According to rev-vdW-DF2, CH$_{3}$CH$_{2}$OH* on (CH$_{3}$)$_{3}$CN-precovered Mo(110), 2.9 (CH$_{3}$)$_{3}$CN nm⁻² (A = 1.75 nm²) (remark: this method missed its lab check on clean surfaces) has an adsorption energy (negative values indicate binding) of -0.62 eV. At the rev-vdW-DF2 level, W(CH$_{3}$)$_{6}$ adsorbed on the silicon-terminated (112) face of tetragonal WSi$_{2}$ already covered with 6.4 chlorine atoms per square nanometer (A = 1.24 nm²) (remark: this method missed its lab check on clean surfaces; the surface itself rearranges; an adsorbed state may be short-lived; only a state on top of the layer, and a chemisorbed one may have been missed; the layer has a lower arrangement that the search missed; may include a further rebuilding of the surface) shows an adsorption energy (negative values indicate binding) of -0.43 eV.